r2SCAN+rVV10 predicts that the etch step CHF3(g) → CHF2 (on 1 O and 1 Ru) + F (on 1 Ru) (CHF3 breaking its C-F bond) on clean RuO<sub>2</sub>(110) surface (simulation cell with a 1.18 nm² cross-section parallel to the surface) (remark: r2SCAN+rVV10's magnetism here may be an artefact) has an interatomic F-C distance in the activated complex (bond cleaved by the reaction) of 2.25 Å and a lower bound for the TS imaginary mode (magnitude) of 311 cm⁻¹.
r2SCAN+rVV10 predicts that the etch step CF4(g) → CF3 (near the surface, with no covalent bond to it) + F (on 1 Cu), with the surface's Cu-Cu and Cu-Cu formed (CF4 breaking its C-F bond) on pristine Cu<sub>2</sub>O(111) (computational cell spanning 1.24 nm² in the surface plane) (remark: the surface is metastable, as it has a lower form) has a fluorine–carbon separation in the transition state for the bond that breaks of 2.19 Å.
r2SCAN+rVV10 predicts that the etch step CF4(g) → CF2 (on 1 N) + 2 F (each on 1 Si), with the surface's Si-N formed (CF4 breaking its C-F bond) on clean β-Si<sub>3</sub>N<sub>4</sub>(0001) (simulation cell with a 1.50 nm² cross-section parallel to the surface) (remark: the surface is metastable, as it has a lower form) has an interatomic F-C distance in the activated complex (bond cleaved by the reaction) of 2.22 Å and a lower bound for the TS imaginary mode (magnitude) of 83 cm⁻¹.